Computed values

Compound & Case & Functional & Remark & Energy difference from the wurtzite phase, E − E_wurtzite [meV per formula unit] \\
\hline
NaCl-type Zn0.67Mg0.33O with Ga on 8.33% of cation sites, compensated by 4.17% cation-site vacancies & fully relaxed, single Zn26Mg16Ga4O48 SQS & GGA-PBEsol & the same calculation in r2SCAN+rVV10 missed its lab check & 18.4 \\